compound, space group, method, result
BaO8P2Ta, "C2/m, monoclinic", DFT (r2SCAN), unsigned quadrupole coupling constant (QCC) of Ta 1458 MHz; highest nuclear quadrupole resonance frequency of tantalum 312 MHz; main component Vzz of the EFG tensor at P -3.14 ×10²¹ V/m²; electric field gradient asymmetry η at the phosphorus nucleus 0.55
PdRuTi2, "P4/mmm, tetragonal", DFT (r2SCAN), unsigned quadrupole coupling constant (QCC) of Ru 40.9 MHz; highest nuclear quadrupole resonance frequency of ruthenium 12.3 MHz; main component Vzz of the EFG tensor at Pd 1.00 ×10²¹ V/m²; electric field gradient asymmetry η at the palladium nucleus 0.00; unsigned quadrupole coupling constant (QCC) of Pd 16.0 MHz; highest nuclear quadrupole resonance frequency of palladium 4.81 MHz